Simulation summary

- reaction intermediate of Ni(CH2CHCH2)2 + SiH2Cl2 → Ni(CH2CHCH2)Cl + SiH2ClCH2CHCH2 (ligand exchange, gas phase), singlet, whose only reacting bonds are the old Ni-C and the new Ni-Cl and the new Si-C, off the path: PBE0-D3(BJ)//ωB97X-D3(BJ) (remark: not checked against measurements) enthalpy at 298 K relative to the separated reactants 45.4 kJ/mol
- reaction Ru(Cp)* → Ru* + (Cp)* on Ru(10-15): rev-vdW-DF2 Ru-C distance in the transition state (breaking bond) 2.99 Å, magnitude of the transition state's imaginary frequency (rigid slab) 98 cm-1, net Bader charge on the adsorbate in the transition state -0.41 e, zero-point correction to the forward barrier -0.07 eV
- the gas-phase reaction Zn(C2H5)I → ZnI + C2H5: r²SCAN-D4//PBE0-D3(BJ) (remark: not checked against measurements) reaction enthalpy at 298 K 253.2 kJ/mol
- gas-phase reaction SbH2(OH) → SbH + H2O: transition-state theory on CCSD(T)//PBE0-D3(BJ) (remark: not checked against measurements; the products need a change of spin) log10 of the high-pressure rate constant in s⁻¹ (200 °C) -8.9, log10 of the high-pressure rate constant in s⁻¹ (300 °C) -4.9, log10 of the high-pressure rate constant in s⁻¹ (400 °C) -2.2
- a-InGaZnO4 (low density, 5.53 g/cc), O atom (neighbours Ga at 1.91 Å (which has 5 O), In at 2.22 Å (5 O), In at 2.24 Å (5 O), In at 2.26 Å (5 O); 2.45 Å from the defect) at an O vacancy holding one H (charge +1; as H on metal; the missing O was bonded to 3 In and 1 Ga; nearest metals Ga at 1.9 Å, In at 2.5 Å, In at 2.5 Å, In at 2.6 Å and Ga at 3.3 Å): DFT (r2SCAN) (remark: such values missed their lab check; a learned potential made the glass; the sign means little, as η is near 1) quadrupole coupling C_Q of ¹⁷O 1.05 MHz, field-gradient asymmetry η 0.89
- aluminium (space group Fm-3m), Co substituting for Al at an intrinsic stacking fault (ISF) on (111): RPBE on r²SCAN geometries (remark: not checked against measurements; the reference site may not be converged) segregation energy (on the site nearest the fault plane, negative if bound) 0.100 eV, segregation energy (on the lowest site near the fault, negative if bound) -0.068 eV
- diamond cubic elemental silicon, lattice vacancy, charge -1, spin 1/2, about C2v symmetry, nucleus: Si with 4 Si at 2.35 to 2.36 Å, 3.99 Å from the atom with the most spin, mean of 4 alike: hybrid DFT (HSE06) (remark: not the lowest state that a search found; the ground state is unsure; the isotropic part lacks core polarization) principal ²⁹Si hyperfine value (smallest in size) -9.47 MHz, principal ²⁹Si hyperfine value (middle in size) -9.74 MHz, principal ²⁹Si hyperfine value (largest in size) -16.1 MHz
- surface decomposition of SiFI* to SiF* + I* on the Si termination of CoSi2(111): r²SCAN+rVV10//rev-vdW-DF2 (remark: the same calculation in rev-vdW-DF2 missed its lab check) activation barrier from the adsorbed reactant 0.30 eV
- H3PO4-aided reaction of Si(OH)2F-NHSiH3 (SiN cluster model) with liquid water to break the Si-N bond, 3 further explicit waters, etchant at 1 mol/L, associative path: ωB97M-V/SMD//B3LYP-D4 (remark: this method missed its lab check; ωB97M-V's Si-N barriers are far below those from measured etch rates) Gibbs energy barrier at 25 °C (largest rise from the reactants or any minimum reached first) 44.4 kJ/mol, log10 of the Eyring rate per bond in s⁻¹ (25 °C, 1 mol/L of etchant) 5.0, log10 of the second-order Eyring rate constant per bond in L mol⁻¹ s⁻¹ (25 °C, dilute limit) 5.0
- OH-terminated α-Al2O3(0001) with a bridging OH density of 15.3 nm⁻², ordered monolayer of the silanetriol C12H12O3Si (O-H* + R-Si(OH)3 → O-Si(OH)2R* + H2O, R = biphenyl-4-yl): optB88-vdW on rev-vdW-DF2 geometries (remark: not checked against measurements; the silanes aren't cross-linked; a small difference, which magnifies errors) reaction energy per added molecule (on going from 3.41 to 5.11 per nm², negative if favourable) 2.0 eV
- amorphous SiO2 with 4.1 OH/nm², tetrakis(dimethylamido)hafnium adsorbed on a full inhibitor layer of CF3COOH (bound by CF3COOH + OH* → C2O2F3* + H2O; 3.4 per nm²), less one molecule per cell,, 1.45 nm² cell: optB88-vdW//r²SCAN+rVV10 (remark: not checked against measurements; one patch of a glass that a learned potential made; the slab has a lower form) molecular adsorption energy (negative if bound) -1.00 eV
- clean bixbyite In2O3(111), ligand transfer O* + SOCl2 → O-SOCl* + Cl*, which hands Cl to a top In atom (originally bonded to 5 O), 1.78 nm² cell: HSE06-D3(BJ)//r²SCAN+rVV10 (remark: not checked against measurements; the ligand ends on another atom) reaction energy (from the separated reactants to the product) -2.71 eV, reaction energy (from the separated reactants to the product, at the best site found) -3.00 eV